DFT results

| crystal | symmetry | functional | remark | mixing energy relative to AgPbTeF and LiPbTeF in the P4/nmm structure [meV/atom] |
|---|---|---|---|---|
| Li3AgPb4Te4F4 | I-42m, tetragonal | vdW-DF-cx | doubtful: it includes the strain energy of another functional's geometry | -0.865 |